Calculated properties

trigonal Ir2RaO6 [P-31m, No. 162] by HSE -> sizes of the largest moments within atomic spheres (Ir) 0.71 μB
orthorhombic Tl2CsAsO4 [Imm2, No. 44] by r²SCAN -> r2SCAN gap without the coupling 3.11 eV